Computed values

r2SCAN meta-GGA predicts that a 2D sheet of W2Mo2S5Se3 (+3.6% uniaxial strain in its plane, at right angles to a shortest lattice vector, other dimensions held) has a direction-averaged hole mass m_h (harmonic mean) of 1.893 m_0, a strain energy of 15.14 meV/atom and a uniaxial membrane stress (negative in compression) of 4.395 N/m.

DFT (PBEsol) predicts that pyrochlore cadmium niobate has a VRH shear modulus G of 80.48 GPa, a Young's modulus (Voigt–Reuss–Hill average) of 206.6 GPa, an elastic constant C11 of 259.1 GPa, an elastic constant C12 of 108.8 GPa and an elastic constant C44 of 84.23 GPa.